DFT results

DFT (PBEsol) gives a single silver adatom at the B-type step edge, with its triangular microfacet, on iridium (111) an energy at the step's foot relative to the terrace of -0.571 eV.
r2SCAN meta-GGA gives the 25 non-hydroxyl O atoms (those within 4 Å of the defect) at an O vacancy with two H 2.7 and 4.2 Å away (charge +2; as one H on metal and a hydroxyl; the missing O was bonded to 3 Ga; the metals nearest to the vacant site are Ga at 2.0 Å, Ga at 2.1 Å, Ga at 2.4 Å, Ga at 2.8 Å and Ga at 3.4 Å) in amorphous Ga-Zn-O with Ga:Zn = 5:1 (remark: not checked against measurements; a learned potential made the glass; without the cell's charged background, about 0.2 eV higher per unit of positive charge) a mean initial-state O 1s binding-energy shift (relative to the same atoms without the defect) of 0.14 eV.
r2SCAN meta-GGA gives an O_i center in vanadium carbide (VC) in Fm-3m, no. 225 (lowest-energy site, O kicks out C and occupies its site, O coordinated by 6 V and 1 C, host C displaced off-lattice) (remark: run without spin, though r2SCAN would give the crystal moments) a Bader charge of O of -1.30 e and a Bader volume of O of 9.8 Å³.
r2SCAN meta-GGA predicts that antipolar orthorhombic (Pbca) ZrO2 with Ho on 6.25% of the cation sites and compensating vacancies on 1.56% of the O sites (stress-free, one quasi-random Zr30Ho2O63 cell) (remark: not checked against measurements) has an energy relative to the polar Pca21 phase of -5.4 meV per formula unit.